Computed values

Crystal; Space group; Case; Functional; Result
Mn2RhC; P63/mmc; -; r²SCAN; heat of formation -0.12 eV atom⁻¹
tetragonal InHfIr2(100); I4/mmm, #139; -; r²SCAN; workfunction 4.36 eV
B3 MgS; -; -; r2SCAN+rVV10; "modulus of rigidity (G) 21 GPa; elastic modulus 56 GPa"
monoclinic SbAs3Te6; Cm, #8; light: sun, lifetime: 1, gap: HSE06, bands: semilocal; a photovoltaic cell's simulation (drift-diffusion, with HSE06's gap and AMSET on r2SCAN's bands); "η_cell under solar irradiation 0.529 %; Voc (solar illumination) 0.03 V; Jsc/Pin under sunlight 565 mA/W; solar cell fill factor in sunlight 29 %"
monoclinic Y2CaTe4; P2/m, #10; -; r2SCAN+rVV10; heat of formation -1.74 eV atom⁻¹
tetragonal SnGa2MgN4; I-4, #82; -; r²SCAN; heat of formation -0.54 eV atom⁻¹
triclinic Sn2Li6O7; P-1, #2; -; r²SCAN; heat of formation -2.04 eV atom⁻¹
orthorhombic Cs2As3; Fmmm, #69; -; r²SCAN; "energy required to release solid arsenic 0.57 eV per As atom; first-stage gravimetric arsenic release capacity 15.3 %"